DFT results

PET-OMat-S (machine-learned potential) gives a sheet of HfZrSn4S12 a mixing energy relative to isostructural HfSn$_{2}$S$_{6}$ and ZrSn$_{2}$S$_{6}$ sheets of -0.024 meV per atom.